{"formula": "Na2MnTe2", "sg": "Ibam, #72", "xc": "r2SCAN+rVV10", "maximum atomic magnetic moment μ_max [Bohr magnetons]": 4.20, "saturation magnetization [T]": 0.00, "min(E_non-FM) − E_FM [meV per magnetic atom]": -198}
{"formula": "KCd4P3", "sg": "R-3m, #166", "xc": "r2SCAN+rVV10", "magnetic moment [μB per atom]": 0.00}